r2SCAN+U+rVV10 predicts that C6H12MnO14P2 (No. 2) (remark: without LO-TO splitting) has a highest phonon wavenumber at q = 0 (without LO–TO splitting) of 3642 cm⁻¹. HSE06 with spin–orbit coupling predicts that n-type carriers in CoPS (No. 61) has a maximum PF/τ at room temperature of 21 ×10¹⁰ W/(m K² s), a maximum PF/τ at 600 K of 54 ×10¹⁰ W/(m K² s) and a maximum PF/τ at 900 K of 75 ×10¹⁰ W/(m K² s).